Calculated properties

Ru on the Si site at the (110) twin boundary in MnP-type NiSi, replacing the most tightly squeezed silicon atom, one solute atom for every 0.68 nm² by DFT-r2SCAN (remark: not checked against measurements) → segregation energy from substitutional solution in the NiSi bulk (negative when the solute is bound) -1.20 eV